Simulation summary

compound  case  method  remark  result
Si0.5Ge0.5(100), with OH on each dimer's Si and H on its Ge, on alternate sides of the row  Ti atom (in C6H18N3Ti; bonded to 3 N, and to O of the surface) of the adsorbed product of the step O-H* + Ti(NMe2)4 → O-Ti(NMe2)3* + HNMe2, coverage 0.82 per nm²  HSE06 ΔSCF on r2SCAN+rVV10 geometries  its lab check passed, but had no case like this; one random arrangement of the alloy; its calibration, in a metal, may not carry over; the product may have lower forms; less sure, as electrons probably drifted into a level that the hole pulls down; less sure for a transition metal in a compound  Ti 2p3/2 core ionization energy (relative to the vacuum level of the surface with no adsorbate, calibrated using one experimental peak) 460.14 eV
rutile TiO2 (110) surface after fluorination (5.2 × 10¹⁴ terminal and 5.2 × 10¹⁴ bridging F atoms/cm²)  surface Ti atom (bonded to 4 O and 2 F, and to O of the adsorbate; 1.5 Å below the adsorbate-free surface's top heavy atom) beside intact adsorbed MeOH, 0.87 nm⁻² coverage  r2SCAN ΔSCF on r2SCAN+rVV10 geometries  its lab check passed, but had no case like this; one of several forms of this termination; the surface is metastable, as it has a lower form; its calibration, in a metal, may not carry over; less sure, as electrons probably drifted into a level that the hole pulls down; functionals disagree widely; less sure for a transition metal in a compound  Ti 2p3/2 core ionization energy (relative to the vacuum level of the surface with no adsorbate, calibrated using one experimental peak) 465.84 eV
clean C54-TiSi2(001) slab  surface Ti atom (bonded to 8 Si, and to Al of the adsorbate; level with the adsorbate-free surface's top heavy atom) beside reacted AlHMe2 (split into C2H6Al (on Si and Ti) and H (on Si and Ti)), 0.64 nm⁻² coverage  RPBE ΔSCF on r2SCAN+rVV10 geometries  its lab check passed, but had no case like this; the thin slab distorts; the surface is metastable, as it has a lower form; its calibration, in a metal, may not carry over; other products may be lower  BE(Ti 2p3/2) relative to the Fermi edge with single-line experimental calibration 453.94 eV
bare (100) face of TiN  surface Ti atom (bonded to 5 N, and to N of the adsorbate; 0.2 Å above the adsorbate-free surface's top heavy atom) beside the adsorbed product of the step Zr(NEtMe)4 → Zr(NEtMe)3* + NEtMe*, 0.86 nm⁻² coverage  RPBE ΔSCF on r2SCAN+rVV10 geometries  its lab check passed, but had no case like this; its calibration, in a metal, may not carry over; the product may have lower forms  BE(Ti 2p3/2) relative to the Fermi edge with single-line experimental calibration 455.19 eV
bare Ti(0001)  surface Ti atom (bonded to H and 9 Ti, and to O of the adsorbate; 0.1 Å above the adsorbate-free surface's top heavy atom) beside the adsorbed product of the step H2O → OH* + H* (H2O dissociates at a bond to H), coverage 0.84 per nm²  r2SCAN ΔSCF on r2SCAN+rVV10 geometries  its lab check passed, but had no case like this; the product may have lower forms  BE(Ti 2p3/2) relative to the Fermi edge with single-line experimental calibration 453.89 eV; Ti 2p3/2 core-level shift with respect to the substrate line 0.16 eV; initial-state contribution to the Ti 2p3/2 core-level shift relative to the substrate peak 0.31 eV; relaxation contribution to the Ti 2p3/2 chemical shift with respect to the substrate peak -0.15 eV
amorphous Al2O3 between TiN(001) electrodes  Ti atom (bonded to 6 N at 2.01 to 2.26 Å; bonded to the added N; in the electrode's outer plane) at N on O's site (2.1 Å into the amorphous Al2O3 from the electrode's outer plane) in a stack  PBEsol ΔSCF on r2SCAN geometries  atoms' shifts narrowly missed their lab check; one small model of the interface; the stack has a lower, rebuilt form  Ti 2p3/2 XPS peak position in binding energy (EF = 0, calibrated to one measured peak) 455.83 eV; Ti 2p BE shift vs. the mean BE inside the defect-free electrode 0.22 eV; titanium 2p chemical shift excluding final-state screening, referred to the average photoemission line inside the electrode when the defect is not present 0.24 eV; ΔEB(Ti 2p), final-state component, with zero at the mean line inside the electrode of the defect-free stack -0.02 eV
monoclinic HfO2(001) between TiN(111) electrodes  Ti atom (bonded to 3 N at 2.01 to 2.10 Å and 2 O at 2.02 to 2.19 Å; 2.0 Å from the defect's centre; in the electrode's outer plane) at an O vacancy (0.9 Å outside the electrode's outer plane) in a stack  r2SCAN ΔSCF  atoms' shifts narrowly missed their lab check; one small model of the interface  Ti 2p3/2 XPS peak position in binding energy (EF = 0, calibrated to one measured peak) 454.70 eV; Ti 2p BE shift vs. the mean BE inside the defect-free electrode -0.51 eV
TiN(111)/o-Hf0.5Zr0.5O2/TiN(111) capacitor with 5.6 excess O atoms/nm²  Ti atom (bonded to 3 N at 2.00 to 2.09 Å, 1 F at 2.12 Å and 1 O at 2.19 Å; bonded to the added F; in the electrode's outer plane that the polarization points away from) at interstitial F (2.1 Å into the orthorhombic Hf0.5Zr0.5O2 from the electrode's outer plane that the polarization points away from) in a stack  PBEsol ΔSCF on r2SCAN geometries  atoms' shifts narrowly missed their lab check; one small model of the interface; the oxide has a head-to-head domain wall  Ti 2p3/2 XPS peak position in binding energy (EF = 0, calibrated to one measured peak) 455.45 eV; Ti 2p BE shift vs. the mean BE inside the defect-free electrode -0.15 eV; titanium 2p chemical shift excluding final-state screening, referred to the average photoemission line inside the electrode when the defect is not present 0.05 eV; ΔEB(Ti 2p), final-state component, with zero at the mean line inside the electrode of the defect-free stack -0.20 eV
clean Mo(110) surface  Ti atom (bonded to 4 O, and to 2 Mo of the surface) of intact adsorbed Ti(OMe)4, 0.89 nm⁻² coverage  r2SCAN ΔSCF on r2SCAN+rVV10 geometries  its lab check passed, but had no case like this; its calibration, in a metal, may not carry over; less sure for a transition metal in a compound  BE(Ti 2p3/2) relative to the Fermi edge with single-line experimental calibration 454.58 eV
amorphous SiO2 with 4.1 OH per nm²  Ti atom (in a molecule with no bond to the surface; bonded to 4 Br) of intact adsorbed TiBr4, coverage 0.69 per nm²  HSE06 ΔSCF on r2SCAN+rVV10 geometries  its lab check passed, but had no case like this; one small patch, and a learned potential made the glass; the surface is metastable, as it has a lower form; its calibration, in a metal, may not carry over; less sure for a transition metal in a compound  Ti 2p3/2 core ionization energy (relative to the vacuum level of the surface with no adsorbate, calibrated using one experimental peak) 463.48 eV
metal-insulator-metal stack (amorphous HfO2, Ti3AlC(001) electrodes)  Ti atom (bonded to 1 H at 1.97 Å, 1 C at 2.16 Å, 1 O at 2.29 Å and 3 Al at 2.64 to 3.20 Å; bonded to the added H; in the electrode's outer plane) at interstitial H (0.9 Å outside the electrode's outer plane) in a stack  r2SCAN ΔSCF  atoms' shifts narrowly missed their lab check; one small model of the interface; the stack's own moments are left out  Ti 2p3/2 XPS peak position in binding energy (EF = 0, calibrated to one measured peak) 454.40 eV; Ti 2p BE shift vs. the mean BE inside the defect-free electrode 0.18 eV